Computed values

Mo(110) with 0.5 ML O in threefold hollows, (2×1), band of the C-H stretch of CH3 bonded to N (the lower in wavenumber of 2 such; one mode per cell) at the reacting site after the step SiMe3(NMe2) → SiMe3* + NMe2*, cell area 1.1 nm²
functional: r2SCAN+rVV10
remark: the product may have lower forms
d_avg of the bonds involved in the stretching mode: 1.109 angstrom
bond-projected interatomic force constant in Cartesian coordinates: 24.4 eV/Å²

reaction iPr-dad* → 2 CH3CH(CH3)NCH* on Al-terminated NiAl(100), iPr-dad: 1,4-diisopropyl-1,4-diazabutadiene
functional: rev-vdW-DF2
remark: this method missed its lab check
transition-state energy relative to the adsorbed reactant: 0.81 eV
transition-state level on the energy profile, with the gas-phase reactant as zero: -3.35 eV

aqueous conversion of [Ti(C3H5O3)(OH)(H2O)3]²⁺ (distorted octahedral, singlet, ligand bound by 1 alcohol O and 1 carboxyl O, protonated at carboxyl O) to [Ti(C3H5O3)(OH)(H2O)4]²⁺ (octahedral, singlet, ligand bound by 1 alcohol O, protonated at carboxyl O), balanced by liquid water; ligand, in any protonation state: L-lactate
functional: LC-ωPBE-D3(BJ)/SMD//B3LYP-D4 with no outer waters
remark: not checked against measurements
standard Gibbs energy change (ΔG°, 25 °C): 9.4 kJ/mol

CuAu-I ordered In0.5Ga0.5As (P-4m2), (Zn_Ga + Si_Ga) complex, In and Ga in alternate (001) planes (the real alloy is mostly random), charge 0, atom: Zn with 4 As at 2.46 to 2.53 Å, part of the defect
functional: DFT (r2SCAN)
ground-state Bader charge of Zn: 0.58 e

the reactant complex of the gas-phase protolysis Hf(N(CH3)2)4 + HCOOH → Hf(N(CH3)2)3(HCOO) + HN(CH3)2, singlet
functional: r2SCAN-D4//ωB97X-D3(BJ)
remark: not checked against measurements
H(298 K) − ΣH(free reactants, 298 K): -49.0 kJ/mol

rock salt magnesium monoxide, C_O defect, spin magnetic moments of 3 and 2 μB in charge states +1 and 0, respectively
functional: DFT (r2SCAN)
remark: the carrier changes its orbital on the way; such barriers missed their lab check, and real ones can be far lower
Marcus barrier for conduction-band electron capture by the +1 charge state: 1.68 eV
height of the crossing point above the initial-state minimum in the configuration coordinate diagram, hole capture at q = 0: 0.14 eV
Marcus barrier height for hole trapping at the defect with charge 0: 0.11 eV

m-ZrO2(001) with a bridging OH density of 7.5 nm⁻², etch step *Zr + *OH + HF(g) + NH3(g) → *Zr-F + H2O(g) + NH3(g) (HF turning OH into H2O, with NH3 as the proton's relay), 1.07 nm² surface cell
functional: HSE06-D3(BJ)//r2SCAN+rVV10
remark: not checked against measurements; a higher saddle may lie on the way; a lower path may exist; the saddle covers only a later part of the step; the saddle covers only part of the step
activation barrier in the backward direction from an intermediate: 0.04 eV

amorphous In-Ga oxide (In:Ga = 1:2), Ga atom (bonded to 4 O; 3.25 Å from the defect) at an O vacancy (charge +2; the missing O was bonded to 2 In and 2 Ga; nearest metals Ga at 2.3 Å, In at 2.4 Å, Ga at 2.4 Å, In at 2.4 Å and Ga at 3.3 Å)
functional: LAK on r2SCAN geometries
remark: such values missed their lab check; a learned potential made the glass; the sign means little, as η is near 1
quadrupole interaction constant C_Q of the ⁷¹Ga nucleus: 24.0 MHz

In-Zn-O in the amorphous phase (In:Zn at. ratio 5:1), In atom (bonded to 5 O; 3.34 Å from the defect) at an O vacancy holding two H (charge +2; as one H on metal and a hydroxyl; the missing O was bonded to 3 In; nearest metals In at 2.0 Å, In at 2.3 Å, In at 2.7 Å, Zn at 2.8 Å and In at 3.5 Å)
functional: HSE06 on r2SCAN geometries
remark: such values missed their lab check, which had only other elements; a learned potential made the glass
¹¹⁵In NQCC (C_Q): 220 MHz

Ga-Zn-O in the amorphous phase (Ga:Zn at. ratio 5:1), Ga atom (neighbours O at 1.84, 1.84 and 1.88 Å; H at 1.55 Å; nearest metal Zn at 3.01 Å; 1.55 Å from the defect) at an O vacancy with one H 3.9 Å away (charge -1; as H on metal; the missing O was bonded to 2 Ga and 2 Zn; the metals nearest to the vacant site are Ga at 1.4 Å, Ga at 1.7 Å, Ga at 2.1 Å, Ga at 3.0 Å and Ga at 3.6 Å)
functional: DFT (r2SCAN)
remark: not checked against measurements; a learned potential made the glass; metals trap two of the electrons; without the cell's charged background, about 0.2 eV higher per unit of positive charge; with the core hole its sign may differ
Ga 1s binding energy shift without final-state effects, relative to the Ga average in the defect-free film: -0.12 eV
initial-state gallium 1s core-electron binding energy minus that of the same atom without the defect: -0.31 eV

diamond cubic Si (Fd-3m), Au on Si's site next to S on Si's site, in its lowest form at each charge
functional: DFT (r2SCAN)
remark: the spin is unsure
trace of the relaxation volume tensor for q = +1, E_F at the VBM: 3.3 Å³
ΔV_rel (q = +1, E_F = E_C): 0.5 Å³
rate of change of the formation energy with equibiaxial tensile strain in (001), charge +1, Fermi level at the top of the valence band: -26 meV/%
rate of change of the formation energy with uniaxial-stress tensile strain along [110], q = +1, Fermi energy at the valence band edge, lowest value over orientations: -41 meV/%
max. dE_f/dε over orientations (uniaxial stress ∥ [110], tensile ε > 0, q = +1, E_F = E_VBM): 17 meV/%

Y on W's site in amorphous W39Si23N38, mean over sites
functional: DFT (r2SCAN)
remark: not checked against measurements; a learned potential made the glass; some hops don't start from their lowest state; sites were chosen for an easy hop of the host's atom
vacancy-mediated migration barrier into an adjacent W vacancy: 1.34 eV

baddeleyite-type hafnium(IV) oxide, (Sr_Hf + F_O) complex, charge 0, spin 1/2, on the O site with 3 Hf at a mean 2.08 Å, about C1 symmetry, nucleus: Hf with 7 O at 1.97 to 2.32 Å, 2.1 Å from the atom with the most spin
functional: hybrid DFT (HSE06)
remark: this charge is never the stable one
integrated spin magnetization in the atom's Voronoi volume: -0.013 electrons
s-orbital spin population in the atom's PAW sphere: -0.001 electrons
d-orbital spin population in the atom's PAW sphere: -0.012 electrons

zinc-blende GaAs (F-43m), B on Ga's site next to a vacancy of As, charge 0, spin 1/2, about Cs symmetry, nucleus: Ga with 4 As at 2.45 to 2.47 Å, 3.63 Å from the atom with the most spin, mean of 3 alike
functional: PBEsol on HSE06 geometries
remark: this charge is never the stable one; the isotropic part lacks core polarization
⁶⁹Ga isotropic hyperfine coupling: 328 MHz
axial hyperfine coupling constant b of ⁶⁹Ga (with A∥ = a + 2b): 5.99 MHz

zinc blende ZnS, Cr_Zn defect, lowest-energy structure taken separately for each charge
functional: DFT (r2SCAN)
remark: not checked against measurements
isotropic elastic dipole in charge state -1 with the Fermi level at the VBM (positive for lattice expansion): 1.5 eV

bare GaSb(110), etch step *Ga + *SbH2 + HF(g) → *Ga-F + SbH3(g) (HF turning SbH2 into SbH3; once the site has reacted with 2 HF), 1.58 nm² cell
functional: HSE06-D3(BJ)//r2SCAN+rVV10
remark: not checked against measurements; a higher saddle may lie on the way; the reference surface relaxed to a lower form
forward activation barrier starting from the adsorbed reactant: 1.06 eV
relative energy of the transition state, with the separated reactants as zero: 0.58 eV
reverse reaction barrier with the products still adsorbed: 0.13 eV

hydroxylated h-La2O3(0001) with 10.0 OH nm⁻², C atom (in C6H18N3Zr; bonded to 3 H and N; one of 6 alike) of the adsorbed product of the step O-H* + Zr(NMe2)4 → O-Zr(NMe2)3* + HNMe2, coverage 0.83 × 10¹⁴ cm⁻²
functional: HSE06 ΔSCF on r2SCAN+rVV10 geometries
remark: its lab check passed, but had no case like this; one of several forms of this termination; the surface is metastable, as it has a lower form; the product may have lower forms; a little less sure, as it converged slowly
binding energy E_b of the carbon 1s level with respect to the vacuum level of the surface without adsorbates (calibrated to one measured line): 288.98 eV

amorphous phase of As2Se3, reaction As-Se + NH3 → As-NH2 + H-Se of one molecule with one As-Se bond, attack at the As of one AsSe3 unit, 2.42 Å bond taken as typical, leaving Se shared by 2 As with a bridging angle of 100°
functional: PBE0-D3(BJ) on r2SCAN+rVV10 geometries
remark: not checked against measurements; a learned potential made the glass
pre-reactive complex energy relative to the separated reactants (free molecule and empty glass): 0.14 eV

the aqueous oxidation of the Si-Si bond of SiF3-Si(SiH3)2GeH3 (a cluster model of SiGe) by HO2⁻, 3 further explicit waters, etchant at 1 mol/L, multistep oxidation
functional: ωB97M-V/SMD//B3LYP-D4
remark: this method missed its lab check; no saddle was found, so a constrained structure stands in for it
relative electronic energy of TS1 (Si–O bond forming, separated reactants = 0): -37.2 kJ/mol

near-interfacial V_O defect with one S atom added, a-La2O3 on a-SiO2, d_int = 1.8 Å (in a-La2O3, from interface #1)
functional: hybrid DFT (HSE06)
remark: one site in one model; a metastable level; the defect moves or rebonds away from this site; includes a wider rearrangement of the stack; an unsure charge correction; its depth differs with its charge; this method missed its lab check
(+5/+4) charge transition level above the VBM of amorphous La2O3: 1.62 eV
(+4/+3) charge transition level above the VBM of amorphous La2O3: 3.31 eV
(+2/+1) charge transition level above the VBM of amorphous La2O3: 3.47 eV

gaseous Cr(CO)5(NCMe), name: (acetonitrile)pentacarbonylchromium
functional: ωB97M-V//ωB97X-D3(BJ)
remark: not checked against measurements
vertical photodetachment energy of the anion (loosely associated fragments): 2.62 eV

SiC (carborundum) (F-43m), V substituting for Si at the Si core of a 30° Shockley partial, Burgers vector 1/6⟨112⟩, line along ⟨110⟩, glide plane (111), core structure: glide set, with its core atoms paired along the line, one defect per 12.3 Å of line
functional: HSE06 on r2SCAN geometries
remark: not checked against measurements
stable q (core site, E_F − E_V = E_g/2): 0.00 e
lowest-formation-energy charge state in the bulk crystal, E_F at midgap: 1 e
Fermi level above the bulk VBM at which the defect at the core changes between charge states +1 and 0: 0.90 eV
Fermi level above the bulk VBM at which the defect at the core changes between charge states 0 and -1: 1.95 eV
ε(+1/0) − E_VBM in the bulk: 1.16 eV
ε(0/-1) − E_VBM in the bulk: 2.08 eV

In-Zn-O in the amorphous phase (In:Zn at. ratio 1:2), In atom (bonded to 6 O at 2.08 to 2.42 Å), defect-free, melt-quenched sample 4
functional: r2SCAN with semicore states
remark: such values missed their lab check, which had only other elements; a learned potential made the glass
¹¹⁵In NQCC (C_Q): -151 MHz

reaction [TaO(C2H4NO2)(OH)3]⁻ + H2O ⇌ [TaO(C2H4NO2)(OH)4]²⁻ + H⁺ in aqueous solution, ligand, in any protonation state: glycinate
functional: r2SCAN-D4/SMD//B3LYP-D4 with no outer waters and a literature proton hydration energy
remark: the same calculation in ωB97M-V/SMD missed its lab check; the method's mean absolute error on like measurements is 4.0 log units
pK_a at 25 °C: 16.1